amorphous SiO2 surface with an OH density of 4.1 nm⁻², reaction Mo(cht)(CO)3 → Mo(cht)(CO)2* + CO (Mo(cht)(CO)3 = tricarbonyl(cycloheptatriene)molybdenum) at a full inhibitor layer of bis(dimethylamino)dimethylsilane (bound by SiMe2(NMe2)2 + H* → SiC4H12N* + C2H7N; 2.1 per nm²), less one molecule per cell,, in-plane cell area 1.45 nm², pressure of the gas 10 Pa by transition-state theory on HSE06-D3(BJ)//r2SCAN+rVV10 (remark: not checked against measurements; a lower path may exist; an unconfirmed saddle; one patch of a glass that a learned potential made; the reference layer relaxed to a lower form; the separated products may be too high; the slab has a lower form; with estimated vibrations) → log10(net TOF / s⁻¹) at 150 °C, without competing reactions -14.6, log10(net TOF / s⁻¹) at 250 °C, without competing reactions -11.6, log10(net TOF / s⁻¹) at 350 °C, without competing reactions -9.7